First-principles data

According to DFT-r2SCAN, interstitial H next to interstitial H in C (space group Fd-3m) (charge 0, C3v symmetry, atom: the defect's H with the shorter distance to its nearest C, with 1 C as neighbours) has an on-site IFC along the stiffest principal axis (rest of the lattice fixed) of 47.9 eV/Å², a self-force constant along the middle principal axis with the rest of the lattice frozen of 12.2 eV/Å², a self-force constant along the softest principal axis with the rest of the lattice frozen of 12.1 eV/Å² and a H − D isotopic difference in harmonic zero-point vibrational energy (ZPVE) of 129 meV.
According to DFT-r2SCAN, Mg on Si's site next to Si on N's site in β-Si3N4 (space group P63/m) (charge 0, Cs symmetry, atom: the defect's Si, with 3 N as neighbours) has an on-site IFC along the stiffest principal axis (rest of the lattice fixed) of 18.7 eV/Å², a self-force constant along the middle principal axis with the rest of the lattice frozen of 15.3 eV/Å² and a self-force constant along the softest principal axis with the rest of the lattice frozen of 7.59 eV/Å².
At the DFT-r2SCAN level, interstitial Li in monoclinic HfO2 (space group P21/c) (charge +1, C1 symmetry, atom: the defect's Li, with 5 O and 2 Hf as neighbours) shows an on-site IFC along the stiffest principal axis (rest of the lattice fixed) of 12.8 eV/Å², a self-force constant along the middle principal axis with the rest of the lattice frozen of 6.62 eV/Å² and a self-force constant along the softest principal axis with the rest of the lattice frozen of 1.61 eV/Å².
According to DFT-r2SCAN, a $\mathrm{N_{i}}$ center in alpha-GaN (charge +2, C1 but nearly Cs symmetry, atom: the defect's N, with 1 N and 2 Ga as neighbours) has an on-site IFC along the stiffest principal axis (rest of the lattice fixed) of 84.9 eV/Å², a self-force constant along the middle principal axis with the rest of the lattice frozen of 7.62 eV/Å² and a self-force constant along the softest principal axis with the rest of the lattice frozen of 2.03 eV/Å².
At the DFT-r2SCAN level, interstitial N in diamond cubic Si (space group Fd-3m) (charge +1, C2v symmetry, atom: the defect's N, with 3 Si as neighbours) shows an on-site IFC along the stiffest principal axis (rest of the lattice fixed) of 29.4 eV/Å², a self-force constant along the middle principal axis with the rest of the lattice frozen of 27.4 eV/Å² and a self-force constant along the softest principal axis with the rest of the lattice frozen of 3.57 eV/Å².
At the DFT-r2SCAN level, the $\mathrm{H_{i}}$–$\mathrm{H_{i}}$ complex in sapphire (Al$_2$O$_3$) (charge +2, C1 symmetry, atom: one of the defect's two H, with 1 O as neighbours) shows an on-site IFC along the stiffest principal axis (rest of the lattice fixed) of 36.1 eV/Å², a self-force constant along the middle principal axis with the rest of the lattice frozen of 5.74 eV/Å², a self-force constant along the softest principal axis with the rest of the lattice frozen of 3.58 eV/Å² and a H − D isotopic difference in harmonic zero-point vibrational energy (ZPVE) of 95 meV.
At the DFT-r2SCAN level, the $\mathrm{V_{O}}$–$\mathrm{N_{O}}$ complex in monoclinic Hf1 O4 Zr1 (space group Pc) (polar orthorhombic phase, Hf and Zr in alternate (001) planes, charge +3, at a 3-fold site of O, C1 symmetry, atom: the defect's N, with 1 O, 2 Hf and 1 Zr as neighbours) shows an on-site IFC along the stiffest principal axis (rest of the lattice fixed) of 25.4 eV/Å², a self-force constant along the middle principal axis with the rest of the lattice frozen of 13.2 eV/Å² and a self-force constant along the softest principal axis with the rest of the lattice frozen of 6.65 eV/Å².
According to DFT-r2SCAN, a $\mathrm{O_{i}}$ center in beta-Ga$_2$O$_3$ (charge -2, Cs symmetry, atom: the defect's O, with 4 Ga and 3 O as neighbours) has an on-site IFC along the stiffest principal axis (rest of the lattice fixed) of 15.9 eV/Å², a self-force constant along the middle principal axis with the rest of the lattice frozen of 12.7 eV/Å² and a self-force constant along the softest principal axis with the rest of the lattice frozen of 9.47 eV/Å².
At the DFT-r2SCAN level, the $\mathrm{Si_{C}}$–$\mathrm{C_{Si}}$ complex in 4H-SiC (4H polytype, charge 0, Cs symmetry, atom: the defect's C, with 3 C and 1 Si as neighbours) shows an on-site IFC along the stiffest principal axis (rest of the lattice fixed) of 33.5 eV/Å², a self-force constant along the middle principal axis with the rest of the lattice frozen of 18.6 eV/Å² and a self-force constant along the softest principal axis with the rest of the lattice frozen of 17.9 eV/Å².
According to DFT-r2SCAN, the $\mathrm{N_{O}}$–$\mathrm{N_{O}}$ complex in monoclinic Ga1 In1 O4 Zn1 (space group P2/m) (Ga and Zn ordered in rows, charge +1, Ci but nearly C2h symmetry, atom: the other of the defect's two N, with 1 N, 1 Ga and 2 Zn as neighbours) (remark: the defect has a further local mode, which wasn't calculated) has an on-site IFC along the stiffest principal axis (rest of the lattice fixed) of 32.0 eV/Å², a self-force constant along the middle principal axis with the rest of the lattice frozen of 20.9 eV/Å² and a self-force constant along the softest principal axis with the rest of the lattice frozen of 6.40 eV/Å².
At the DFT-r2SCAN level, the $\mathrm{H_{i}}$–$\mathrm{V_{N}}$ complex in 2H-AlN (charge 0, Cs symmetry, atom: the defect's H, with 2 Al as neighbours) shows an on-site IFC along the stiffest principal axis (rest of the lattice fixed) of 17.8 eV/Å², a self-force constant along the middle principal axis with the rest of the lattice frozen of 4.40 eV/Å², a self-force constant along the softest principal axis with the rest of the lattice frozen of 3.74 eV/Å² and a H − D isotopic difference in harmonic zero-point vibrational energy (ZPVE) of 77 meV.
According to DFT-r2SCAN, interstitial H in α-quartz SiO2 (space group P3221) (charge +1, C1 symmetry, atom: the defect's H, with 1 O as neighbours) (remark: may depend on the cell's size and k-points) has an on-site IFC along the stiffest principal axis (rest of the lattice fixed) of 35.3 eV/Å², a self-force constant along the middle principal axis with the rest of the lattice frozen of 5.84 eV/Å², a self-force constant along the softest principal axis with the rest of the lattice frozen of 1.68 eV/Å² and a H − D isotopic difference in harmonic zero-point vibrational energy (ZPVE) of 88 meV.
According to DFT-r2SCAN, a $\mathrm{C_{N}}$ center in orthorhombic N2 O1 Si2 (space group Cmc2$_1$) (charge +1, C1 symmetry, atom: the defect's C, with 3 Si as neighbours) has an on-site IFC along the stiffest principal axis (rest of the lattice fixed) of 33.1 eV/Å², a self-force constant along the middle principal axis with the rest of the lattice frozen of 31.5 eV/Å² and a self-force constant along the softest principal axis with the rest of the lattice frozen of 9.73 eV/Å².
According to DFT-r2SCAN, the $\mathrm{H_{i}}$–$\mathrm{B_{Ge}}$ complex in zinc-blende SiGe (an ordered alloy, charge 0, C3v symmetry, atom: the defect's H, with 1 B and 1 Si as neighbours) has an on-site IFC along the stiffest principal axis (rest of the lattice fixed) of 12.8 eV/Å², a self-force constant along the middle principal axis with the rest of the lattice frozen of 0.72 eV/Å², a self-force constant along the softest principal axis with the rest of the lattice frozen of 0.72 eV/Å² and a H − D isotopic difference in harmonic zero-point vibrational energy (ZPVE) of 49 meV.
At the DFT-r2SCAN level, the $\mathrm{H_{i}}$–$\mathrm{C_{O}}$ complex in bixbyite In$_2$O$_3$ (charge -1, C1 symmetry, atom: the defect's C, with 1 H and 4 In as neighbours) shows an on-site IFC along the stiffest principal axis (rest of the lattice fixed) of 38.3 eV/Å², a self-force constant along the middle principal axis with the rest of the lattice frozen of 19.3 eV/Å² and a self-force constant along the softest principal axis with the rest of the lattice frozen of 11.6 eV/Å².
According to DFT-r2SCAN, the $\mathrm{Ti_{Zr}}$–$\mathrm{C_{O}}$ complex in monoclinic ZrO$_2$ (space group P2$_1$/c) (charge -2, at a 4-fold site of O, C1 symmetry, atom: the defect's C, with 1 Ti, 3 Zr and 3 O as neighbours) (remark: the structure may be metastable in r2SCAN) has an on-site IFC along the stiffest principal axis (rest of the lattice fixed) of 28.3 eV/Å², a self-force constant along the middle principal axis with the rest of the lattice frozen of 17.1 eV/Å² and a self-force constant along the softest principal axis with the rest of the lattice frozen of 15.9 eV/Å².
At the DFT-r2SCAN level, the $\mathrm{Si_{Hf}}$–$\mathrm{F_{O}}$ complex in tetragonal Hf1 O4 Si1 (space group I4$_1$/amd) (charge -1, C1 symmetry, atom: the defect's F, with 1 Si and 1 Hf as neighbours) shows an on-site IFC along the stiffest principal axis (rest of the lattice fixed) of 32.7 eV/Å², a self-force constant along the middle principal axis with the rest of the lattice frozen of 6.76 eV/Å² and a self-force constant along the softest principal axis with the rest of the lattice frozen of 3.06 eV/Å².
According to DFT-r2SCAN, a $\mathrm{N_{O}}$ center in anatase TiO$_2$ (charge -1, C2v symmetry, atom: the defect's N, with 3 Ti as neighbours) has an on-site IFC along the stiffest principal axis (rest of the lattice fixed) of 33.1 eV/Å², a self-force constant along the middle principal axis with the rest of the lattice frozen of 18.0 eV/Å² and a self-force constant along the softest principal axis with the rest of the lattice frozen of 4.64 eV/Å².
At the DFT-r2SCAN level, N on O's site in wurtzite ZnO (space group P63mc) (charge -1, C3v symmetry, atom: the defect's N, with 4 Zn as neighbours) shows an on-site IFC along the stiffest principal axis (rest of the lattice fixed) of 18.9 eV/Å², a self-force constant along the middle principal axis with the rest of the lattice frozen of 18.8 eV/Å² and a self-force constant along the softest principal axis with the rest of the lattice frozen of 17.5 eV/Å².
At the DFT-r2SCAN level, the $\mathrm{H_{i}}$–$\mathrm{Si_{Ge}}$ complex in alpha-Ge (at the measured lattice, charge -1, C3v symmetry, atom: the defect's H, with 1 Si as neighbours) (remark: the cell may be too small) shows an on-site IFC along the stiffest principal axis (rest of the lattice fixed) of 9.76 eV/Å², a self-force constant along the middle principal axis with the rest of the lattice frozen of 2.46 eV/Å², a self-force constant along the softest principal axis with the rest of the lattice frozen of 2.45 eV/Å² and a H − D isotopic difference in harmonic zero-point vibrational energy (ZPVE) of 58 meV.